| Crystal | Symmetry | System | Method | Remark | Result |
|---|---|---|---|---|---|
| β-ZrSi | Cmcm | -2% uniaxial strain along [001] | DFT (r2SCAN) | - | d_max from Si to its first coordination shell 2.935 angstrom; average lateral strain 0.595 % |
| Co₄NiAl₃ | P4mm, No. 99 | shear strain of +3.38% between the [001] and [100] directions | EAM (force field) | - | E(ε) − E(0) 5.792 meV/atom; shear stress 4.558 GPa |
| Ag₂YGaGeO₆ | C2, No. 5 | under 6 GPa pressure | DFT (PBEsol) | - | effective mass of electrons 0.48 m0 |
| GaAl₃P₂As₂ | C2, No. 5 | - | DFT (PBEsol) | - | calculated band gap Eg 1.12 eV |
| Zn₃Ga₃Si₂TaO₁₄ | P321, No. 150 | - | hybrid DFT (HSE06) | - | mass density 5.603 g/cc; average nearest-neighbor distance 1.781 angstrom; a-axis length 7.864 angstrom; length of lattice vector c 4.794 angstrom; average nearest-neighbor distance at the 4-coordinate Ga site 1.861 angstrom |
| KCaPO₄ | P2₁/c, No. 14 | - | SG4 | doubtful | harmonic average of the effective mass of holes over crystal directions 7.714 m0 |
| Zn₄O₃S | I4̄2m, No. 121 | -1.6% axial strain in the [110] direction | hybrid DFT (HSE06) | - | effective mass of electrons 0.21 m0 |
| CoGaGe | P4/nmm, No. 129 | - | DFT (PBEsol) | - | density of electronic states g(E) within roughly 0.2 eV on either side of the Fermi level 0.416 states/eV per atom; electron spin polarization in an energy window around EF 21.92 %; largest local spin magnetic moment μ_spin 0.500 μ_B; magnetocrystalline anisotropy energy (positive for an easy axis) 0.020 meV/atom; uniaxial magnetocrystalline anisotropy constant Ku (positive for easy axis) 0.224 MJ/m³; orbital magnetic moment of the most magnetic element 0.027 μ_B |
| In5PAs4 | Imm2 | - | optB88-vdW | - | volume per atom 29.4 Å3/atom |
| CaRh₃Ga₂ | P6/mmm, No. 191 | - | PET-MAD-S 1.6 (machine-learned potential) | - | Voigt–Reuss–Hill shear modulus 67.02 GPa; polycrystalline Young's modulus (Hill) 172.3 GPa; C11 202.5 GPa; C12 69.64 GPa; C13 106.1 GPa; C33 258.3 GPa |
| HfFeGa2 | Cmcm | - | DFT (r2SCAN) | - | enthalpy of formation -0.31 eV/atom |
| ErSBr | Pmmn, No. 59 | - | TASK | - | net spin moment 1.00 μ_B/atom |
| K₂CaCl₄ | I4/mmm, No. 139 | - | PET-MAD-S 1.6+D3(BJ) (machine-learned potential) | - | volume per atom 31.3 Å3/atom |
| Rb₃SbTe₄ | I4̄3m, No. 217 | - | DFT (PBEsol) | - | volume per atom 40.8 Å3/atom |
| Cu₂CdIn₂Se₅ | Cm, No. 8 | - | BEEF-vdW | doubtful: it includes the strain energy of another functional's geometry | enthalpy of formation -0.45 eV/atom |
| C₁₆H₁₂O₂Se₉ | P1̄, No. 2 | - | HSE06+D3(BJ) | doubtful | effective mass of electrons 7.01 m0 |
| FeO4 | I-42m | on the lattice of RuO4 | HSE06+D3 | - | C33 8.37 GPa; C44 3.06 GPa; ν_VRH 0.260 |
| CaNi₃Si₂ | P6/mmm, No. 191 | - | DFT (PBEsol) | - | min. optical phonon freq. at Γ (imag. as negative) 91.59 cm^-1 |
| Zn₃In₂Se₆ | R3, No. 146 | +1.5% axial strain in the [112̄0] direction | hybrid DFT (HSE06) | - | calculated band gap Eg 1.89 eV |
| Mg2CdI6 | C2/m | at 8 GPa | rMS-RPBEl | - | harmonic average of the effective mass of holes over crystal directions 0.698 m0 |
| Sn₂PbCdTe₄ | Cmmm, No. 65 | - | rSCAN | doubtful: it includes the strain energy of another functional's geometry | enthalpy of formation -0.34 eV/atom |
| Na₂AgTlF₆ | R3, No. 146 | -2% (112̄0) biaxial strain | hybrid DFT (HSE06) | - | a-axis length 5.814 angstrom; length of lattice vector c 15.26 angstrom; mass density 5.162 g/cc; average nearest-neighbor distance 2.207 angstrom; shortest Na–neighbor distance in the first coordination shell 2.242 angstrom; d_max from Na to its first coordination shell 2.418 angstrom |
| MnAlPb | P4/nmm | - | WC | - | calculated band gap Eg 0.00 eV |
| Ag2TaNbO6 | R3 | - | DFT (r2SCAN) | - | volume per atom 12.2 Å3/atom |